Computed values

When murdochite-type Ni6MnO8 (space group Fm-3m) is calculated with r2SCAN+U, the compression modulus is 185 GPa. We ran DFT-r2SCAN on Ba₆SrCa₅ intermetallic (space group C2/m, no. 12) and found that its Ba 5p electron count per atom (filled states) is 6.0 and its E_F-referenced center of mass of the occupied Ba 5p partial DOS is -14.55 eV. We ran DFT-r2SCAN on Ba₂PdGaAl₆ intermetallic (space group R3̄m, no. 166) and found that its theoretical VBM–CBM gap is 0.00 eV. We ran DFT-r2SCAN on the sodium lithium niobium selenide NaLiNb₂Se₄ (space group P3̄m1, no. 164) and found that its theoretical smallest direct gap is 1.36 eV. When the cerium palladium silicide Ce₂Pd₂₁Si₆ (space group Fm3̄m, no. 225) is calculated with DFT-r2SCAN, the Ce 5d partial density of states at the Fermi level per eV per Ce atom is 0.34, the Ce 4f partial density of states at the Fermi level per eV per Ce atom is 2.07, the Pd 4d partial density of states at the Fermi level per eV per Pd atom is 0.27 and the Si 3p partial density of states at the Fermi level per eV per Si atom is 0.51. We ran DFT-r2SCAN on Sr₄IrGa₃ intermetallic (space group Pmm2, no. 25) and found that its mean imaginary dielectric constant ε₂ due to interband transitions at wavelengths of 800 to 2500 nm is 26. We ran DFT-r2SCAN on CrTi2S4 (space group C2/m) and found that its volume per atom is 17.0 Å³ per atom. We ran DFT-r2SCAN on Rh₂Cu intermetallic (space group P3̄m1, no. 164) and found that its principal EFG component V_zz at the Rh site is -1.73 ×10²¹ V/m², its asymmetry parameter of the electric field gradient at Rh is 0.00, its principal EFG component V_zz at the Cu site is -1.45 ×10²¹ V/m², its asymmetry parameter of the electric field gradient at Cu is 0.00, its Cu quadrupolar coupling magnitude is 7.69 MHz and its highest pure quadrupole resonance frequency of copper is 3.85 MHz. We ran DFT-r2SCAN on YPd₂Zn₉ intermetallic (space group I4₁/amd, no. 141) and found that its absorptive part of the interband relative permittivity at 3 eV is 16 and its absorptive part of the interband relative permittivity at 5 eV is 4.9. We ran DFT-r2SCAN on YAuAl4Ge2 (space group R-3m) and found that its mean imaginary dielectric constant ε₂ due to interband transitions at wavelengths of 800 to 2500 nm is 13. When EuNi4B (space group P6/mmm) is calculated with DFT-r2SCAN, the unscreened free-carrier plasma energy ħω_p is 2.81 eV, the smallest eigenvalue of the unscreened plasma frequency tensor is 2.30 eV, the Q_LSP (−ε′/ε″) at 633 nm is 0.05, the α_s (opaque sample) is 40 %, the daylight transmittance of a 10 nm film is 21 % and the spectral extent of optical hyperbolicity is 0.00 eV. When RhZr2Te4 (space group C2/m) is calculated with r2SCAN+rVV10, the 400–700 nm absorption cross section per volume of a sphere in water in the small-particle limit is 18 μm²/μm³ and the 700–1350 nm absorption cross section per volume of a sphere in water in the small-particle limit is 6.9 μm²/μm³. When the potassium cadmium plutonium bromide KCdPu₂Br₈ (space group P2/m, no. 10) is calculated with DFT-HSE06, the theoretical VBM–CBM gap is 0.10 eV. We ran r2SCAN+rVV10 on the thallium chromium plutonium sulfide Tl₄CrPu₃S₈ (space group R3̄m, no. 166) and found that its magnetization is 0.52 T. We ran DFT-r2SCAN on Rb3Ac2InO6 (space group C2/m) and found that its minimum In–O interatomic distance is 2.29 angstrom, its minimum Ac–O interatomic distance is 2.53 angstrom and its minimum Rb–O interatomic distance is 2.87 angstrom. We ran r2SCAN+rVV10 on C₆H₆As₂Cl₄N₂ (space group P1̄, no. 2) and found that its hole effective mass along [101̄] is 1.9 mₑ.